crystal; symmetry; theory; result
OsRuP4; No. 10; hybrid DFT (HSE06); calculated bandgap 1.2 eV
Ti13N16; No. 217; DFT (r2SCAN); "volumetric mass density 4.73 g/cc; formation energy with respect to competing phases 38 meV/atom; energy of cohesion 6.49 eV/atom; electronic density of states at the Fermi level N(EF) 0.29 per eV per atom"